PBEsol run on cubic perovskite CsCdF3 in Pm-3m finished: E_form = -2.44 eV atom⁻¹